rVV10 run on Pt3CoSe8 in R-3m finished: theoretical bandgap = 0.00 eV
r²SCAN+SOC run on ordered ZnSe0.125Te0.875 in Cm, neutral Te vacancy (V_Te) (site 4 of 5), 32-site supercell, all Δμ = 0 relative to the elemental phases (remark: doubtful: it includes the strain energy of another functional's geometry) finished: E_f = 3.27 eV
HSE06+D3(BJ) run on VZr2Hf2Se10 in C2/m finished: magnetic moment = 0.09 μB/atom
DFT-HSE06 run on Mg3Zn4O7 in C2/m, neutral Zn vacancy (site 2 of 2), 28-atom cell (remark: doubtful: the run may have ended in a false, metastable or unconverged electronic or spin state) finished: theoretical largest energy gap near the Fermi level = 3.438 eV, theoretical occupied-unoccupied gap = 0.000 eV, highest spin moment of any atom = 0.383 Bohr magnetons
r²SCAN+SOC run on Al2Rh3W in P4/mmm finished: near-Fermi-level density of states (DOS, window half-width ≈ 0.4 eV) = 0.359 states/eV per atom
r²SCAN+rVV10 run on GaRh18La3Si11 in C2 finished: near-Fermi-level density of states (DOS, window half-width ≈ 0.4 eV) = 0.353 states/eV per atom
DFT-HSE06 run on Y2GeCl2, freestanding sheet finished: theoretical largest energy gap near the Fermi level = 0.602 eV, theoretical occupied-unoccupied gap = 0.602 eV
DFT-r2SCAN run on AlIn3P2As2 in Amm2, Ga incorporated on the In sublattice (Ga_In) (site 2 of 2), on 1 of 12 sublattice sites finished: lattice parameter a = 4.136 angstrom, b-axis length = 8.312 angstrom, c-axis lattice parameter = 11.75 angstrom, avg. dopant–NN distance (4 neighbors) = 2.421 angstrom, volumetric strain based on volume per atom = -1.480 %
r²SCAN+SOC run on Pd2Au6Al in C2/m, (100) surface, 14.1 Å film (remark: doubtful: it includes the strain energy of another functional's geometry) finished: surface energy γ = 1.07 J/m2
DFT-r2SCAN run on Ni4Cu4Zn in I4/mmm finished: lattice parameter a = 7.469 angstrom, c-axis lattice parameter = 3.575 angstrom
DFT-r2SCAN run on AlY in Pm-3m, Sr incorporated on the Y sublattice (Sr_Y), on 1 of 16 sublattice sites (remark: doubtful) finished: near-Fermi-level density of states (DOS, window half-width ≈ 0.4 eV) = 0.384 states/eV per atom
r²SCAN+D3(BJ) run on Ru6Ti5As in Immm, (0 0 1) facet, 12.9 Å thick film finished: near-Fermi-level density of states (DOS, window half-width ≈ 0.2 eV) = 0.591 states/eV per atom
rev-vdW-DF2 run on PuOI in P4/nmm, freestanding sheet, layer count 2 finished: mean distance to the closest neighbouring atom = 2.657 angstrom, distance between the outermost atomic planes = 15.18 angstrom, mean spacing of neighbouring layers = 9.143 angstrom
DFT-PBEsol run on CaCsSbCl6 in P312, neutral O interstitial (O_i), 27-site supercell, all Δμ = 0 relative to the elemental phases finished: E_f = 0.42 eV
DFT-PBEsol run on CdAu2O4 in I41/a finished: electron band mass = 3.11 m0
DFT-r2SCAN run on In3PAs2 in I-4m2, (1 0 0) facet, 4.3 Å thick film finished: EA = 3.53 eV
DFT (LDA) run on perovskite VKF3, Ba incorporated on the K sublattice (Ba_K), on 1 of 8 sublattice sites (remark: not the ground state) finished: net μ_spin per cell = 24.93 Bohr magnetons, highest spin moment of any atom = 2.444 Bohr magnetons
MEAM (force field) run on Cu3Ag2 in P4/mmm, (1 0 0) facet, 9.7 Å thick film finished: surface energy γ = 1.17 J/m2
DFT-r2SCAN run on Fe3V2Ta in P4/mmm, (1 0 1) facet, 10.7 Å thick film finished: surface energy γ = 3.20 J/m2
DFT-r2SCAN run on Ga8P5Sb3 in R3, neutral P-on-Ga antisite (next to 2 P and 2 Sb), 32-atom cell, from the pure elements finished: E_f = 1.78 eV
DFT-HSE06 run on ordered Ba2.5Sr0.5Mg2 in P4/mmm, Y incorporated on the Ba sublattice (Y_Ba) (4-fold site), on 1 of 20 sublattice sites finished: near-Fermi-level density of states (DOS, window half-width ≈ 0.4 eV) = 0.872 states/eV per atom
TM run on Pb7S3Se4 in C2/m (remark: doubtful: it includes the strain energy of another functional's geometry) finished: formation energy per atom = -0.57 eV/atom
GFN1-xTB (tight binding) run on Si11C3 in Cm, neutral Si vacancy (V_Si) (site 6 of 11), cell size N_atoms = 42 (remark: doubtful: a label or description may not fit the structure that was computed) finished: near-Fermi-level density of states (DOS, window half-width ≈ 0.4 eV) = 0.164 states/eV per atom
DFT-r2SCAN run on GaAl3PSb3 in Amm2 finished: lattice parameter a = 4.230 angstrom, b-axis length = 8.484 angstrom, c-axis lattice parameter = 11.97 angstrom